Calculated properties

Formula & Space group & Case & Method & Remark & Result \\
\hline
beta-silicon nitride & - & O dopant on a N site, N site, CN = 3 (Si), d$_{avg}$ = 1.74 Å, M = 1 μB (q = -2), 0 μB (q = -3), metastable at q = -3 & r2SCAN + one-dimensional multiphonon theory with HSE06 coupling & it has rearranged away from the named sites; one charge is never the lowest (negative U); the repulsion is overstated; such values missed their lab check badly, and real capture can be far faster & direct nonradiative multiphonon electron capture cross section at room temperature, initial charge state -2 4.3e-21 cm² \\
amorphous In-Ga-Zn oxide (In:Ga:Zn = 5:1:6) & - & O atom (bonded to 2 In and 2 Zn at 2.06 to 2.14 Å), defect-free, quenched sample 1 & r2SCAN with semicore states & such values missed their lab check; a learned potential made the glass & nuclear quadrupole coupling constant C_Q of ¹⁷O -2.79 MHz \\
bare Mo(110) & - & reaction nPrCOOH → C4H7O2* + H* (by C-H scission; nPrCOOH = butanoic acid), 1.12 nm² cell & r2SCAN+rVV10 & not checked against measurements & ΔE$_r$ for forming the adsorbed products from the non-interacting reactants, with the surface annealed -2.21 eV \\
gaseous TiCpCl2 & - & - & ωB97X-D3(BJ) & - & electric dipole magnitude 3.92 D \\
scandium trialuminide & Pm-3m & L12 structure, in shear on (111) along [11-2], other stresses relaxed & DFT-r2SCAN & - & energy increase ΔE relative to the unsheared crystal at 1.4% shear strain 0.9 meV per atom; energy increase ΔE relative to the unsheared crystal at 3.5% shear strain 5.3 meV per atom; energy increase ΔE relative to the unsheared crystal at 7% shear strain 20.1 meV per atom; energy increase ΔE relative to the unsheared crystal at 10.5% shear strain 41.5 meV per atom; energy increase ΔE relative to the unsheared crystal at 14% shear strain 65.7 meV per atom; energy increase ΔE relative to the unsheared crystal at 17.5% shear strain 91.0 meV per atom \\
one Pt atom on substrate-free monolayer 1H-WSe$_2$ with a W-centred vacancy including three of its first-shell Se atoms (cut from the top face) & - & adsorbed from above, 77-atom sheet supercell & HSE06+rVV10 on r2SCAN+rVV10 geometries & - & highest occupied eigenvalue aligned to the electrostatic vacuum potential on the atom's side -5.52 eV; lowest unoccupied level relative to vacuum on the atom side -4.72 eV \\
clean silicon (001) surface with a 2×1 reconstruction & - & reaction NH3(g) → NH2* + H* (dissociative adsorption) at neighbouring atoms of two dimers in one row (bare Ge and bare Ge), surface cell area 2.36 nm² & RPBE//r2SCAN+rVV10 & r2SCAN+rVV10 missed its lab check on barriers; a state with two lone dangling bonds may have a lower, spin-polarized form; the adsorbed state is at another site & activation barrier from the adsorbed state 1.65 eV \\
cubic Y2O3 & Ia-3 & F on O's site next to F on O's site, in its lowest form at each charge & DFT-HSE06 & not checked against measurements & formation energy change ΔE$_{form}$ of the defect in charge state 0 for a -1.5% hydrostatic change in cell volume 77 meV; formation energy change ΔE$_{form}$ of the defect in charge state 0 for a +1.5% hydrostatic change in cell volume -79 meV; change in defect formation energy at -2% biaxial strain in the (001) plane, most favorable orientation, charge state 0 93 meV; change in defect formation energy at +2% biaxial strain in the (001) plane, most favorable orientation, charge state 0 -123 meV; change in defect formation energy at -1% strain under uniaxial stress along [110] for charge state 0, most favorable orientation 9 meV; change in defect formation energy at +1% strain under uniaxial stress along [110] for charge state 0, most favorable orientation -35 meV \\
gaseous tetrakis(ethylmethylamido)tin (Sn(NEtMe)4) & - & C atom (bonded to 3 H and C; one of 4 alike), molecule in isolation & PBEsol ΔSCF on r2SCAN+rVV10 geometries & - & C 1s binding energy (referenced to the vacuum level, calibrated to one measured line) 290.07 eV; E$_B$(C 1s) − E$_B$(C 1s of C bonded to 4 H in gas-phase CH$_4$) -0.77 eV \\
gas-phase reaction [ZnH(vinyl)]2 → 2 ZnH(vinyl) & - & - & ωB97M(2)//PBE0-D3(BJ) & not checked against measurements & heat of dissociation at 298 K 39.9 kJ/mol \\
reaction Ti(CH3)2Cp2* → Ti(cyclo[CCHCHCHCH])(CH3)2(Cp)* + H* on Si-terminated C54-TiSi2(111) & - & - & harmonic transition-state theory on optB88-vdW//rev-vdW-DF2 & the same calculation in rev-vdW-DF2 missed its lab check on barriers & log10(k$_f$/s⁻¹) at 200 °C 0.4; log10(k$_f$/s⁻¹) at 300 °C 2.3; log10(k$_f$/s⁻¹) at 400 °C 3.6; common logarithm of the rate constant of the back reaction in s⁻¹ per site, at 300 °C and unit coverages 0.1; base-10 logarithm of the reactive sticking coefficient at 300 °C -8.4 \\
anatase TiO2 & I41/amd & vacancy of Ti, charge 0, spin 1, about C1 symmetry, nucleus: Ti with 6 O at 1.77 to 2.47 Å, 3.36 Å from the atom with the most spin & DD-PBE0 on HSE06 geometries & the state is in doubt & isotropic HFCC of titanium-47 0.01 MHz; A$_{dip}$(⁴⁷Ti) (A∥ = A$_{iso}$ + 2A_dip) -0.45 MHz; ⁴⁷Ti quadrupolar coupling constant 52.2 MHz; site spin magnetisation (Voronoi-cell integration) 0.004 electrons \\
wurtzite AlN with Sr on 8.33% of the cation sites and Ge on 8.33% of the cation sites & - & stress-free, one quasi-random Al40Sr4Ge4N48 cell & DFT-HSE06 & the same calculation in r2SCAN+rVV10 missed its lab check & high-frequency relative permittivity ε$_∞$ perpendicular to c 4.43; ε∞ (E ∥ c) 4.57 \\
gas-phase reaction cyclo[CH2CH2CH2CHCH] → cyclo[CH2CHCH2CHCH] + H & - & - & r2SCAN+rVV10//PBE0-D3(BJ) & not checked against measurements & enthalpy change for the reaction at 298 K 377.1 kJ/mol \\
(110) surface of GaAs with one OH group bound to each outermost gallium atom and one hydrogen atom to each outermost arsenic atom & - & surface As atom (bonded to H and 3 Ga; 1.6 Å below the surface's top heavy atom; one of 6 alike) & r2SCAN ΔSCF on r2SCAN+rVV10 geometries & its lab check passed, but had no case like this; the surface is metastable, as it has a lower form & arsenic 3d5/2 core-electron binding energy shift (ΔCEBE) from the same level in the substrate 0.53 eV; initial-state part of BE(As 3d5/2) − BE(substrate As 3d5/2) 0.15 eV; relaxation contribution to the As 3d5/2 chemical shift with respect to the substrate peak 0.38 eV \\
reaction BH$_2$(NH$_3$)(g) + e⁻ → BH(NH$_3$)⁻(g, weakly bound fragment complex) + H(g) & - & - & B2GP-PLYP-D3(BJ)//ωB97X-D3(BJ) & not checked against measurements & thermochemical threshold at 0 K 4.40 eV \\